DFT results

compound & symmetry & theory & result \\
\hline
intermetallic Nb6IrPt & Pm-3 & r²SCAN & mean atomic volume 17.2 A^3/atom \\
Mn2TcF6 (manganese technetium fluoride) & P-31m & r2SCAN+U & total magnetic moment per atom 0.56 μB per atom \\
CoRhO(PO4) & C2/c & r²SCAN & density 5.10 g cm⁻³; energy relative to competing phases 32 meV per atom; cohesive energy (E_coh) 5.08 eV atom⁻¹ \\
intermetallic GdMg2Ag & Fm-3m & r²SCAN & formation energy from the elements -0.07 eV atom⁻¹ \\
RbEuGdF6 (rubidium europium gadolinium fluoride) & P-3 & GGA-PBE & calculated band-gap energy 0.10 eV \\
LiCuRh2Te4 (lithium copper rhodium telluride) & P-3m1 & r²SCAN & modulus of rigidity 29 GPa; elastic modulus 76 GPa \\
La2VTcO6 & R-3 & r2SCAN+U & formation energy from the elements -2.98 eV atom⁻¹ \\
intermetallic LiTiNiAl & I-4m2 & GGA-PBE & total magnetic moment per atom 0.00 μB per atom \\
CaBeF4 (calcium beryllium fluoride) & I4_1/amd & HSE & calculated minimum direct energy gap 10.26 eV; density 2.84 g cm⁻³; energy relative to competing phases -31 meV per atom \\
CsMnCu3As2 (cesium manganese copper arsenide) & P2_1/m & r2SCAN+rVV10 & total magnetic moment per atom 0.00 μB per atom \\
CrMoF6 (chromium molybdenum fluoride) & P321 & r2SCAN+U & mean atomic volume 13.0 A^3/atom \\
Ra2HfWO6 & P4/mbm & r2SCAN+U & formation energy from the elements -3.08 eV atom⁻¹ \\